{"formula": "m-zirconium oxide", "case": "(F_O–Hf_Zr) defect complex, charge 0, spin 1/2, on the O site with 3 Zr at a mean 2.09 Å, about C1 symmetry, nucleus: Zr with 7 O at 2.04 to 2.28 Å, 3.37 Å from the atom with the most spin", "xc": "HSE", "remark": "hardly checked against measurements for such a metal; the orbital term is left out, and may be large; the isotropic part lacks core polarization", "axial ⁹¹Zr hyperfine coupling b (A∥ = a + 2b) [MHz]": -1.29}
{"formula": "ZrO₂ on SiO₂ (both amorphous)", "case": "O atom (bonded to 3 Zr at 2.00 to 2.39 Å; 1.6 Å from the defect's centre; 2.0 Å into the amorphous ZrO2 from the interface) at an O vacancy (charge +1; spin moment 1 μB; 2.8 Å into the amorphous ZrO2 from the interface) in a stack", "xc": "PBEsol ΔSCF on HSE06 geometries", "remark": "atoms' shifts narrowly missed their lab check; one small model of the interface; includes a wider rearrangement of the stack; atoms move off their sites", "initial-state part of the O 1s shift (relative to the same atom without the defect) [eV]": -0.04, "final-state (screening) part of the O 1s shift (relative to the same atom without the defect) [eV]": -0.22}
{"formula": "clean monoclinic HfO₂(1̄11) slab", "case": "surface O atom (bonded to 3 Hf, and to Zr of the adsorbate; 0.9 Å below the adsorbate-free surface's top heavy atom) beside the adsorbed product of the step ZrCl4 → ZrCl3* + Cl*, 0.76 nm⁻² coverage", "xc": "PBEsol ΔSCF on r²SCAN+rVV10 geometries", "remark": "its lab check passed, but had no case like this; the product may have lower forms", "core-level O 1s binding energy (from the vacuum level of the adsorbate-free surface, calibrated to one measured line) [eV]": 535.90, "core-level O 1s binding-energy shift (relative to the substrate's own line) [eV]": 0.25}
{"formula": "Zn(C₂H₅)F on Pt(111)", "xc": "rev-vdW-DF2", "zero-point energy change on adsorption [eV]": -0.02, "net Bader charge on the adsorbate [e]": 0.01, "work function change on adsorption (one adsorbate per 1.29 nm²) [eV]": -0.27, "highest harmonic wavenumber of the adsorbate [cm-1]": 3006}
{"formula": "hydrolytic cleavage of the tin–oxygen bond of the SnO₂ model compound Sn(OH)₃-OSn(OH)₃ by H₃O⁺ in aqueous acid", "case": "6 extra explicit H2O, [etchant] = 1 M, hydrolysis pathway", "xc": "ωB97M-V/SMD//B3LYP-D4", "remark": "this method missed its lab check; the metal has fewer neighbors than in many solids, so may react far more easily than its film; the metal may hold too few waters; ωB97M-V's barriers on metals are below measured ones; forms with a further bridge, which can be much lower, were left out", "Gibbs energy barrier at 25 °C (largest rise from the reactants or any minimum reached first) [kJ/mol]": 62.2, "log10 of the Eyring rate per bond in s⁻¹ (25 °C, 1 mol/L of etchant)": 1.9}
{"formula": "polar orthorhombic (Pca21) Hf0.25Zr0.75O2 with Sc on 12.5% of the cation sites and compensating vacancies on 3.12% of the O sites", "case": "stress-free, one quasi-random Zr21Hf7Sc4O62 cell, single domain, axis 1 the long one and 3 along the polarization as counted from fluorite", "xc": "r²SCAN+rVV10", "remark": "not checked against measurements", "piezoelectric constant e31 [C/m²]": 1.51, "piezoelectric constant e32 [C/m²]": -1.65, "piezoelectric constant e15 [C/m²]": 0.12, "piezoelectric constant e24 [C/m²]": 0.86}
{"formula": "clean InN(10-10)", "case": "reaction C3H8(g) → CH(CH3)2* + H* (dissociative adsorption; CH(CH3)2 goes to the In atom and H to the N atom) at two top atoms that face each other across a trough (bare In and bare N), 1.61 nm² cell", "xc": "r²SCAN+rVV10", "remark": "not checked against measurements", "adsorption energy before reaction (negative if bound) [eV]": -0.50, "reaction energy (from the separated reactants to the product) [eV]": -1.23}
{"formula": "reaction Al(N(CH3)2)* → Al* + N(CH3)2* on Al/Rh-terminated RhAl(110) precovered with 4.0 Cl per nm²", "case": "surface cell area 1.01 nm²", "xc": "r²SCAN+rVV10//rev-vdW-DF2", "remark": "the same calculation in rev-vdW-DF2 missed its lab check on clean surfaces' barriers; the barrier may be too high, as the path starts above the reactants' lowest state; the layer rearranges into a higher form than its reference, and a lower one may exist", "activation barrier from the adsorbed reactant [eV]": 1.93, "energy of the transition state less that on the clean surface, both relative to the gas [eV]": 0.83}
{"formula": "wurtzite Al₀.₈₆Sc₀.₁₄N(0001) sandwiched between short-circuited Ti(0001) electrodes", "case": "monodomain ordered-alloy slab of 8 cation planes, minority cations forming zigzag chains, hcp Ti strained to be commensurate with the slab", "xc": "HSE06 band edges on the r²SCAN+rVV10 line-up", "remark": "this method missed its lab check; an interface reacted", "electron barrier (interface that the polarization points away from) [eV]": 1.12, "electron barrier (interface that the polarization points toward) [eV]": 2.25, "hole barrier (interface that the polarization points away from) [eV]": 3.72, "hole barrier (interface that the polarization points toward) [eV]": 2.59}
{"formula": "ordered Hf₀.₅Zr₀.₅O₂", "sg": "Pc", "case": "Cr_Hf, polar o-phase, (001) planes stacked Hf/Zr/Hf/Zr, q = +1, spin state S = 1/2, local symmetry ~C1", "xc": "HSE", "remark": "may be spin-contaminated", "net spin on all the Cr atoms [electrons]": 1.22, "net spin on all the Hf atoms [electrons]": 0.01, "net spin on all the O atoms [electrons]": -0.23, "net spin on all the Zr atoms [electrons]": 0.01}
{"formula": "substitutional H on an O site in amorphous indium titanium oxide (In/Ti = 5/1)", "xc": "HSE06 (relaxed in HSE06)", "remark": "a learned potential made the glass; not checked against measurements; leaves out levels buried in the valence band; some of its traps are shallow in r2SCAN, and may ionise in a larger cell", "standard deviation over sites of the filled Kohn-Sham defect level (charge -1) [eV]": 0.19}
{"formula": "tungsten silicide (WSi₂)", "sg": "I4/mmm", "case": "Ca in solid solution, rich limits from the elemental reference phases or the onset of spontaneous vacancy formation, neglecting secondary compound phases", "xc": "PBEsol on r²SCAN geometries", "remark": "the same calculation in r2SCAN missed its lab check; may not be converged with the cell's size; this route is in doubt", "equilibrium activation energy of diffusion by Si vacancies, from its most stable site (W-rich) [eV]": 2.13, "equilibrium activation energy of diffusion by Si vacancies, from its most stable site (Si-rich) [eV]": 4.36}
{"formula": "h-BN", "sg": "P63/mmc", "case": "Al on B's site next to B on N's site, at the measured lattice, charge -1, spin 1/2, about Cs symmetry, nucleus: Al with 3 N at 1.77 to 2.05 Å and 1 B at 1.91 Å, part of the defect, 1.91 Å from the atom with the most spin", "xc": "DD-PBE0 on HSE06 geometries", "remark": "the isotropic part lacks core polarization", "isotropic ²⁷Al hyperfine coupling a [MHz]": 276, "axial ²⁷Al hyperfine coupling b (A∥ = a + 2b) [MHz]": 23.7}
{"formula": "Si(100)-(2×1)-H phase with all dimers doubly occupied as H–Si–Si–H", "case": "band of the Si-H stretch of SiH bonded to three Si (3 modes per cell) at the reacting site before the step Si-H* + Hf(NEt2)4 → Si-Hf(NEt2)3* + HNEt2, cell area 1.2 nm²", "xc": "r²SCAN+rVV10", "remark": "not checked against measurements", "infrared intensity (per cell, field normal to the surface) [km/mol]": 53}
{"formula": "4H-carborundum", "sg": "P6₃mc", "case": "(Cᵢ–Hᵢ) defect complex, net spin moment: 0 μB for charge +1, 1 μB for charge 0", "xc": "HSE", "remark": "such values missed their lab check", "relaxation energy (charge +1, from the geometry of charge 0) [eV]": 0.46, "Huang Rhys factor (charge +1, from the geometry of charge 0)": 5.4, "effective phonon energy (charge +1, along the +1/0 configuration coordinate) [meV]": 78, "relaxation energy (charge 0, from the geometry of charge +1) [eV]": 0.47, "Huang Rhys factor (charge 0, from the geometry of charge +1)": 5.5, "effective phonon energy (charge 0, along the +1/0 configuration coordinate) [meV]": 81}
{"formula": "[Fe(C₂H₈N₂)(H₂O)₄]2+ = [Fe(C₂H₈N₂)(OH)(H₂O)₃]+ + H+ (aqueous)", "case": "ligand, in any protonation state: ethylenediamine", "xc": "LC-ωPBE-D3(BJ)/SMD//B3LYP-D4 with no outer waters and a literature proton hydration energy", "remark": "the same calculation in ωB97M-V/SMD missed its lab check; the method's mean absolute error on like measurements is 4.1 log units", "pKa at 25 °C": 11.8}
{"formula": "amorphous gallium-zinc oxide (1:5 Ga:Zn)", "case": "Ga atom (with a share of the trapped electrons; neighbours O at 1.83, 1.88 and 1.97 Å; nearest metal Ga at 2.42 Å; 1.53 Å from the defect) at an O vacancy (charge 0; the missing O was bonded to 2 Ga and 1 Zn; nearest metals Ga at 1.3 Å, Ga at 1.5 Å, Zn at 2.6 Å, Zn at 3.1 Å and Zn at 3.1 Å)", "xc": "HSE06 ΔSCF on r²SCAN geometries", "remark": "not checked against measurements; a learned potential made the glass", "core-level Ga 2p binding-energy shift (relative to its element's mean in the defect-free film) [eV]": -0.54}
{"formula": "α-cristobalite SiO₂(101) with a single-silanol surface concentration of 4.9 × 10¹⁴ cm⁻²", "case": "reaction O-ZrI3* + NH3 → O-ZrI2(NH2)* + HI (co-reactant's ligand exchange; following O-H* + ZrI4 → O-ZrI3* + HI; the grafted Zr is bonded to one O and one OH of the surface), 1.63 nm² supercell", "xc": "rev-vdW-DF2//r²SCAN+rVV10", "remark": "r2SCAN+rVV10 missed its lab check on barriers", "activation barrier (from the adsorbed state) [eV]": 1.73, "transition-state energy (relative to the separated reactants) [eV]": 0.62, "reverse barrier (from the adsorbed products) [eV]": 0.29, "overall barrier (largest rise from any state to a later one, desorption included) [eV]": 2.00}
{"formula": "amorphous In-Ga-Zn oxide (In:Ga:Zn = 2:3:1)", "case": "O atom (bonded to 1 In, 1 Ga and 2 Zn; 3.37 Å from the defect) at an O vacancy holding two H (charge +2; as one H on metal and a hydroxyl; the missing O was bonded to 1 In, 2 Ga and 1 Zn; nearest metals Ga at 1.8 Å, Ga at 2.3 Å, In at 2.4 Å, Zn at 2.8 Å and Ga at 3.4 Å)", "xc": "LAK on r²SCAN geometries", "remark": "such values missed their lab check; a learned potential made the glass", "quadrupole coupling C_Q of ¹⁷O [MHz]": 0.85}
{"formula": "pristine Al(111)", "case": "ordered monolayer of the amine C4H11N (R-NH2 → RNH2*, R = butyl), packing density 4.84 molecules/nm², 1 per supercell", "xc": "optB88-vdW on rev-vdW-DF2 geometries", "remark": "not checked against measurements; a thicker slab binds a little more weakly", "reaction energy per molecule (from the uncoated surface and the gas, negative if favourable) [eV]": -1.03}
{"formula": "the gas-phase protolysis NiCl2 + (CH3)3CNH2 → Ni((CH3)3CNH)Cl + HCl", "xc": "PBE0-D3(BJ)//ωB97X-D3(BJ)", "remark": "the same calculation in ωB97M-V missed its lab check on transition metals' reaction enthalpies", "reaction enthalpy at 298 K [kJ/mol]": 56.0}
{"formula": "A-lanthanum(III) oxide", "case": "(F_O–V_O) defect complex, charge -2, spin 3/2, on the O site with 6 La at a mean 2.73 Å and the O site with 4 La at a mean 2.39 Å, about Cs symmetry, nucleus: La with 6 O at 2.40 to 3.05 Å, 3.76 Å from the atom with the most spin", "xc": "HSE", "remark": "hardly checked against measurements for such a metal; the ground state is unsure; the orbital term is left out, and may be large; the isotropic part lacks core polarization", "isotropic ¹³⁹La hyperfine coupling a [MHz]": 33.2, "axial ¹³⁹La hyperfine coupling b (A∥ = a + 2b) [MHz]": -2.57}
{"formula": "Ga vacancy with extra H near the interface of a-HfO₂ deposited on a-InGaZnO₄", "case": "1.0 Å into the a-InGaZnO₄ from interface 1", "xc": "HSE", "remark": "one site in one model; the glass itself may hold the carrier; includes a wider rearrangement of the stack; an unsure charge correction; its depth differs with its charge; this method missed its lab check", "transition level above valence band of amorphous InGaZnO4 (+1/0) [eV]": 1.90}
{"formula": "α-quartz germanium oxide", "sg": "P3₁21", "case": "Kᵢ", "xc": "DD-RSH-CAM", "remark": "a lower state may be missing; a further charge may be stable; this method missed its lab check", "highest stable charge [e]": 1, "lowest stable charge [e]": 0.00}